At the CAM-B3LYP level, neutral Al(Ga) (site 4 of 5) in ordered Ga0.625Al0.375P0.625As0.375 (space group P1) (calculated in a cell of 32 atoms) shows a calculated widest DOS gap near the Fermi level E_F of 3.779 eV and a calculated energy gap between occupied and unoccupied states of 3.779 eV.
According to HSE06, Pt(Ni) in a sheet of Sn2NiF6 (1-in-4 replacement) has a calculated widest DOS gap near the Fermi level E_F of 3.736 eV, a calculated energy gap between occupied and unoccupied states of 3.736 eV, a net spin magnetisation per cell of 8 μ_B and a maximum local spin moment of 1.805 μ_B.
At the HSE06 level, Ga(Zn) (site 3 of 3) in Be2Cd2Zn3S7 (space group Cm) (1-in-6 replacement) shows a calculated widest DOS gap near the Fermi level E_F of 2.451 eV and a calculated energy gap between occupied and unoccupied states of 0.000 eV.
According to r2SCAN, Sr2OsO6 (space group P-3) has a calculated widest DOS gap near the Fermi level E_F of 1.134 eV and a calculated energy gap between occupied and unoccupied states of 1.134 eV.